Computed values

thermal ALD of Mo on Mo(110) from Mo(C6H6)(CO)3, then O2, then H2, doses: 10 Pa for 2 s then 100 Pa for 10 s then 100 Pa for 10 s, with 5 s purges / a mean-field microkinetic model on rev-vdW-DF2 (worse than guessing on published processes) (remark: this model missed its lab check; the model has no sink for the precursor's carbon, so any that stays limits growth; saturation is unsure, as dense layers rebuild the surface; self-limited growth, with solid MoO2 favoured) / net Mo growth per cycle (300 °C): 2.4 atoms/nm²
three-pulse thermal ALD process for MoSi₂ with MoOCl₄ first, SiCl₄ second and H₂ third on Si-terminated tetragonal MoSi₂(112), doses: 10 Pa for 2 s then 100 Pa for 10 s then 100 Pa for 10 s, with 5 s purges / a mean-field microkinetic model on r2SCAN+rVV10//rev-vdW-DF2 (worse than guessing on published processes) (remark: this model missed its lab check; some by-products' volatility is assumed; saturation is unsure, as dense layers rebuild the surface; no growth of MoSi2, with solid SiO2 favoured; that may be false, as this functional puts deposition too far uphill; not yet steady) / net Mo growth per cycle (300 °C): 0.00 atoms/nm² / net Si growth per cycle (300 °C): -0.012 atoms/nm²
ABC-type thermal ALD process for Mo₃Si on Si-terminated Mo₃Si(110) (A = Mo(N(CH₃)₂)4, B = SiH₄, C = H₂), doses: 10 Pa for 2 s then 100 Pa for 10 s then 100 Pa for 10 s, with 5 s purges / a mean-field microkinetic model on r2SCAN+rVV10//rev-vdW-DF2 (worse than guessing on published processes) (remark: this model missed its lab check; growth from the precursor alone may be false; the model has no sink for the precursor's carbon, so any that stays limits growth; saturation is unsure, as dense layers rebuild the surface; no growth of Mo3Si, with solid Si3N4 favoured; that may be false, as this functional puts deposition too far uphill; not yet steady) / net Mo growth per cycle (100 °C): 0.14 atoms/nm² / net Si growth per cycle (100 °C): 0.29 atoms/nm²